Computed values

## Nb$_{22}$S$_{36}$F$_{7}$ (Cm, monoclinic)
r²SCAN+rVV10 results
mean atomic volume: 22.8 A^3/atom

## Al$_{3}$Hg$_{2}$Ag$_{3}$Te$_{8}$ (P-4, tetragonal)
r²SCAN+rVV10 results
mean atomic volume: 31.3 A^3/atom

## Bi$_{4}$PbGe$_{5}$O$_{18}$ (Pm, monoclinic)
r²SCANh results
magnetic moment: 0.00 Bohr magnetons per atom

## SiN (Pbca, orthorhombic), neutral V$_{\mathrm{Si}}$
r²SCAN results
remark: unsure
ΔM$_{tot}$ per vacancy: 0.00 μB

## HfCdBa$_{2}$O$_{5}$ (Ima2, orthorhombic)
HSE results
calculated minimum direct band gap: 3.49 eV

## GaSiAsS (R3m, rhombohedral), H$_{\mathrm{i}}$
the study of a defect (r²SCAN+rVV10, against HSE06's band edges) results
mid-gap defect formation energy in the most favourable chemical-potential limit: 1.66 eV

## Ga$_{3}$ScO$_{6}$ (Pna2$_{1}$, orthorhombic)
PBE0 results
optical permittivity ε$_{opt}$: 3.69
lowest zone-center optical phonon frequency: 47 cm-1
highest zone-centre vibrational frequency including the LO shift: 778 cm-1

## Al$_{4}$ScP$_{5}$ (Cmc2$_{1}$, orthorhombic)
r²SCAN results
bulk elastic modulus: 84 GPa

## BeHf4Zr2Cl12 (P-1)
r²SCAN+rVV10 results
ρ: 4.77 g/cm3
ΔE vs. competing phases: 13 meV atom⁻¹
cohesive energy E$_{c}$: 4.94 eV per atom

## VAg$_{2}$CsSeS$_{3}$ (Pna2$_{1}$, orthorhombic)
r²SCAN+rVV10 results
modulus of rigidity (G): 9 GPa
Young's modulus (Y): 24 GPa

## NiThN2 (P4/mmm)
r²SCAN results
magnetic moment: 0.00 Bohr magnetons per atom

## BiGeTeSeI (R3m)
r²SCAN+D4 results
formation energy: -0.28 eV per atom

## wurtzite-derived MoZn$_{3}$N$_{4}$
r²SCAN+rVV10 results
formation energy: -0.39 eV per atom

## Pt$_{4}$Rh$_{2}$Si$_{3}$ (I4/mmm, tetragonal)
r²SCAN results
formation energy: -0.83 eV per atom

## Sc$_{2}$BiSbO$_{8}$ (P2, monoclinic)
r²SCAN+rVV10 results
calculated VBM–CBM gap: 2.11 eV

## SnHgSe (Cmme, orthorhombic)
r²SCAN+rVV10 results
formation energy: -0.28 eV per atom

## PtRhSb (Pnma, orthorhombic)
r²SCAN results
modulus of rigidity (G): 37 GPa
Young's modulus (Y): 104 GPa

## HfYN$_{2}$ (R-3m, rhombohedral), (10-14) facet
r²SCAN results
WF: 1.60 eV

## BaK$_{2}$GeTe$_{4}$ (P-42$_{1}$c, tetragonal)
r²SCAN results
ρ: 4.43 g/cm3
ΔE vs. competing phases: 23 meV atom⁻¹
cohesive energy E$_{c}$: 3.17 eV per atom

## Mo$_{7}$Hf$_{2}$Y$_{2}$O$_{28}$ (C2/c, monoclinic)
r²SCAN results
ρ: 4.21 g/cm3
ΔE vs. competing phases: -4 meV atom⁻¹
cohesive energy E$_{c}$: 6.22 eV per atom

## Ga$_{2}$PtCs (R-3m, rhombohedral), (0001) facet
r²SCAN+rVV10 results
γ$_{surf}$: 0.47 J m⁻²

## CaC$_{2}$S$_{2}$O$_{6}$F$_{6}$ (R-3, rhombohedral), (01-12) facet
r²SCAN+rVV10 results
γ$_{surf}$: 0.14 J m⁻²

## Be$_{2}$ZnS$_{3}$ (Imm2, orthorhombic)
HSE results
calculated minimum direct band gap: 4.11 eV

## Na2Ti9N12 (C2/m)
GGA-PBEsol results
formation energy: -1.51 eV per atom